Calculated properties

crystal, space group, case, method, work function Φ [eV]
(112) intermetallic Pd5Ag3Au4 surface, No. 115, -, DFT-r2SCAN, 4.94
(100) FeSbTe surface, No. 14, -, DFT-r2SCAN, 4.69
ZnPd3Se4 (zinc palladium selenide), No. 218, (100) slab, DFT-r2SCAN, 5.19
PtSnO4 (platinum tin oxide), No. 113, (110) slab, DFT-r2SCAN, 6.91
(010) Sc5SiTe5 surface, No. 12, -, r²SCAN+rVV10, 4.08
(013) intermetallic Ho2Al surface, No. 62, -, DFT-r2SCAN, 3.62
CuSb2 (copper antimonide), No. 225, (331) slab, r²SCAN+rVV10, 4.54
ReTcB4, Pmm2, (110) surface, DFT-r2SCAN, 5.08
calcium digermanide (CaGe2), No. 141, (110) slab, DFT-PBEsol, 3.68
(311) Y6Al2BC surface, No. 225, -, DFT-r2SCAN, 3.21
(110) intermetallic RhPdBe2 surface, No. 225, -, DFT-PBEsol, 4.95
(331) intermetallic Ta8MoGa2Sn surface, No. 66, -, DFT-r2SCAN, 4.03